Computed values

Crystal & Space group & System & Method & Remark & Formation enthalpy [eV] \\
\hline
Ga4AlN2As3 & R3m & neutral As vacancy (site 2 of 3), 30-atom cell, from the pure elements & MACE-MPA-0 (machine-learned potential) & - & 0.99 \\
Al4 Co1 Ir1 Ni2 & I4mm, tetragonal & neutral Al on the Ir site, 32-atom cell, from the pure elements & HSE06 & doubtful: it includes the strain energy of another functional's geometry & 2.66 \\
Ca5Mg4Y & P4/mmm & neutral Ca vacancy (site 3 of 3), 40-atom cell, from the pure elements & r2SCAN & - & 1.58 \\
Hf1 Pd3 Te10 V1 & P1, triclinic & neutral Te monovacancy (site 9 of 10), 30-atom cell, from the pure elements & SevenNet-l3i5 (machine-learned potential) & - & 0.50 \\